platinum diselenide (PtSe₂), nanosheet, biaxial in-plane strain ε = -1.5% by PBE+SOC => VBM depth below vacuum 5.40 eV